Calculated properties

RPBE on r2SCAN geometries run on Ti3SiC2 (space group P63/mmc), Mn migration by the vacancy mechanism, on Si's site, paired with a vacancy of Si (remark: not checked against measurements) finished: solute-vacancy binding energy (positive if they attract) = -0.02 eV
RPBE on r2SCAN geometries run on Sc-Al compound ScAl (space group Pm3̄m), Mo diffusion via vacancies, starting from Mo_Sc + V_Sc, lowest-energy pair with Mo moved to the Al site (remark: not checked against measurements; the host rearranges differently round the pair and the lone vacancy) finished: solute-vacancy binding energy (positive if they attract) = 0.63 eV
RPBE on r2SCAN geometries run on Os-Al compound OsAl (space group Pm3̄m), Zn diffusion via vacancies, Al-site substitutional–vacancy pair, vacancy also on the Al site (remark: not checked against measurements; in the lowest pair an atom of Os has filled the Al vacancy and left its own site empty) finished: solute-vacancy binding energy (positive if they attract) = 0.27 eV
PBEsol on r2SCAN geometries run on titanium silicide Ti₅Si₃ (space group P6₃/mcm), K diffusion via vacancies, Ti-site substitutional–vacancy pair, vacancy also on the Ti site (remark: not checked against measurements) finished: solute-vacancy binding energy (positive if they attract) = 0.47 eV
PBEsol on r2SCAN geometries run on Ti2CN (space group I41/amd), Ga migration by the vacancy mechanism, an ordered alloy, on Ti's site, paired with a vacancy of Ti (remark: not checked against measurements) finished: solute-vacancy binding energy (positive if they attract) = 0.06 eV
RPBE on r2SCAN geometries run on zirconium silicide ZrSi₂ (space group Cmcm), Ir diffusion via vacancies, Si-site substitution with a V_Si partner, c < a < b setting (remark: not checked against measurements) finished: solute-vacancy binding energy (positive if they attract) = -0.22 eV
r2SCAN run on titanium carbide TiC (space group Fm3̄m), Sb diffusion via vacancies, C-site substitutional–vacancy pair, vacancy also on the C site (remark: not checked against measurements) finished: solute-vacancy binding energy (positive if they attract) = 0.18 eV
RPBE on r2SCAN geometries run on molybdenum carbide MoC (space group P6̄m2), Zn diffusion via vacancies, C-site substitutional–vacancy pair, vacancy also on the C site (remark: not checked against measurements) finished: solute-vacancy binding energy (positive if they attract) = 0.34 eV
r2SCAN run on hafnium nitride HfN (space group Fm3̄m), vanadium diffusion via vacancies, Hf-site substitutional–vacancy pair, vacancy also on the Hf site (remark: not checked against measurements) finished: solute-vacancy binding energy (positive if they attract) = 0.09 eV
r2SCAN run on Ni-Al compound Ni₂Al₃ (space group P3̄m1), Fe diffusion via vacancies, Al-site substitutional–vacancy pair, vacancy also on the Al site (remark: not checked against measurements) finished: solute-vacancy binding energy (positive if they attract) = 0.00 eV
PBEsol on r2SCAN geometries run on TaN (space group P-62m), Cr migration by the vacancy mechanism, on Ta's site, paired with a vacancy of Ta (remark: not checked against measurements; may not be converged with the cell's size) finished: solute-vacancy binding energy (positive if they attract) = -0.09 eV
RPBE on r2SCAN geometries run on V2AlC (space group P63/mmc), Pt migration by the vacancy mechanism, on Al's site, paired with a vacancy of Al (remark: not checked against measurements) finished: solute-vacancy binding energy (positive if they attract) = -0.02 eV
PBEsol on r2SCAN geometries run on palladium silicide Pd₂Si (space group P6̄2m), Sc diffusion via vacancies, Pd-site substitutional–vacancy pair, vacancy also on the Pd site (remark: not checked against measurements) finished: solute-vacancy binding energy (positive if they attract) = 0.14 eV
PBEsol on r2SCAN geometries run on RhAl (space group Pm-3m), Mg migration by the vacancy mechanism, on Al's site, paired with a vacancy of Al (remark: not checked against measurements) finished: solute-vacancy binding energy (positive if they attract) = -0.08 eV
r2SCAN run on vanadium nitride VN (space group P6̄m2), Ag diffusion via vacancies, replacing vanadium, with a vanadium-site vacancy as its partner (remark: not checked against measurements; a structure wasn't relaxed in its final electronic state) finished: solute-vacancy binding energy (positive if they attract) = 0.45 eV
optB86b-vdW on r2SCAN geometries run on titanium silicide TiSi (space group Pnma), Sb diffusion via vacancies, substituting for Si, with an Si vacancy partner, cell setting b < c < a (remark: not checked against measurements) finished: solute-vacancy binding energy (positive if they attract) = 1.02 eV